An O atom (bonded to 1 In and 2 Ga; 2.81 Å from the defect) at interstitial H (charge +1; as a hydroxyl; nearest metals Ga at 2.4 Å, In at 2.7 Å, Ga at 2.8 Å, Zn at 2.9 Å and Ga at 2.9 Å) in a-InGaZnO₄ at a low density of 5.53 g/cm³ was studied in HSE06 on r2SCAN geometries (remark: such values missed their lab check; a learned potential made the glass), where its C_Q (e²qQ/h) of ¹⁷O equals 4.02 MHz.